Computed values

crystal  symmetry  case  method  remark  result
monoclinic SnZrTiKO₆  Cm  -  DFT (LDA)  -  calculated band gap 0.00 eV
triclinic Co₂AgNaO₄  P1̄  -  PW91  -  calculated band gap 0.56 eV
rock-salt PbSe  Fm-3m  (110) surface, 6.6 Å film  DFT-PBE  -  mean distance to the nearest neighbour 3.026 Å; distance between the film's outermost nuclei 4.209 Å; shortest distance between two atoms 3.008 Å
Te5S3  Pm-3m  -  DFT-PBE  doubtful: the cell and its end members may not have kept one structure  energy of mixing from Te and S in the Pm-3m structure 9.556 meV/atom
rhombohedral BiSnSbTe₄  R3m  -  PBE0  -  calculated band gap 1.07 eV
trigonal GaAlCu₂S₄  P3̄m1  neutral Ga vacancy defect, cell size N_atoms = 32  DFT-HSE06  doubtful: the moment doesn't fit the electron count, so bands are partly filled on this k-mesh  calculated widest gap near the Fermi level 0.995 eV; calculated gap between filled and empty levels 0.000 eV; net spin moment of the cell 2.001 μB; largest spin moment on one atom 0.206 μB
Mo2S3Se  P3m1  As substituting for S (site 3 of 3), 1 in 12  optB86b-vdW  doubtful: it includes the strain energy of another functional's geometry  substitution energy 1.96 eV
trigonal Pt₃Ti₂Se₁₀  P3̄m1  -  PBE+D3(BJ)  -  formation energy -0.65 eV per atom